Within HSE12, TaLaN2O (P4mm) is found to have a calculated band gap of 1.75 eV. When TaLaN2O (phase not stated) is measured, the optical gap is 2.0 eV (powder, diffuse reflectance onset).

Within SevenNet-l3i5 (machine-learned potential), RbClF (I4/mmm) (remark: without LO-TO splitting) is found to have a top optical phonon of 392 cm-1.

Within PBEsol, CrZrP (Pnma) is found to have an energy of formation of -1.01 eV/atom.

PdPtFe6 (Cm) was studied in r2SCAN (remark: doubtful: it relaxed to a cell whose proportions differ from the given one's by over 8%), where its net moment equals 2.30 μB/atom.

MnBeS2 (I-42d) (at a pressure of 4.5 GPa) was studied in DSH, where its net moment equals 0.00 μB/atom.

NbZnLaBaO6 (P1) was studied in BEEF-vdW, where its calculated band gap equals 3.27 eV.

FeAcSrO4 (I4mm) (↑↑ spin arrangement) was studied in rev-vdW-DF2, where its net moment equals 0.50 μB/atom.

Within PBEsol+D3(BJ), C6H4ClN3 (P-1) (at a pressure of 0.5 GPa) (remark: doubtful) is found to have a hole mass (harmonic mean over directions) of 4.292 m_e.

CoRhTiGe (R3m) ((0001) plane strained biaxially by +1.6%, remaining dimensions unchanged) was studied in PBEsol, where its largest spin moment on one atom equals 1.201 μB and its mean in-plane stress, positive in tension equals 7.038 GPa.

Within r2SCAN+rVV10, Co2MgAsP (Cm) is found to have a density of states within about 0.4 eV of the Fermi level of 0.517 states/eV per atom.

Within PBEsol, RuCo5Cu2 (P-6m2) is found to have a density of states within about 0.2 eV of the Fermi level of 0.943 states/eV per atom, a spin polarisation near the Fermi level of -43.42 % and a largest spin moment on one atom of 1.680 μB.

Within revPBE0, Al2Te3 (I41md) is found to have a calculated band gap of 3.16 eV. Experiment gives Al2Te3 (phase not stated) a band gap of 2.5 eV.